First-principles data

formula; functional; remark; Gibbs energy of reaction at 298 K and 1 bar [kJ/mol]
gas-phase reaction Lu(OEt)3 → Lu(OH)(OEt)2 + C2H4; ωB97M-V//PBE0-D3(BJ); not checked against measurements; 11
gas-phase reaction Hf(OMe)3(OtBu) → Hf(OH)(OMe)3 + Me2C=CH2; ωB97M-V//PBE0-D3(BJ); not checked against measurements; 10